{"formula": "monoclinic ZrO2", "sg": "P21/c", "case": "Se on O's site, charge -1, spin 1/2, on the O site with 3 Zr at a mean 2.09 Å, about C1 symmetry, nucleus: Zr with 7 O at 2.06 to 2.29 Å, 3.13 Å from the atom with the most spin", "xc": "r2SCAN on HSE06 geometries", "remark": "hardly checked against measurements for such a metal; the orbital term is left out, and may be large; the isotropic part lacks core polarization; in a test radical the isotropic part was over 25% off the all-electron value", "anisotropic component (A∥ − A_iso)/2 of the ⁹¹Zr hyperfine tensor [MHz]": -6.12}
{"formula": "HfZrO4", "sg": "Pc", "case": "Al_Hf-H_i complex, polar orthorhombic phase, Hf and Zr in alternate (001) planes, charge -1, spin 1/2, about C1 symmetry, nucleus: Zr with 7 O at 2.04 to 2.31 Å, 3.55 Å from the atom with the most spin", "xc": "HSE06", "remark": "hardly checked against measurements for such a metal; this charge is never the stable one; the orbital term is left out, and may be large; the isotropic part lacks core polarization", "anisotropic component (A∥ − A_iso)/2 of the ⁹¹Zr hyperfine tensor [MHz]": 0.54}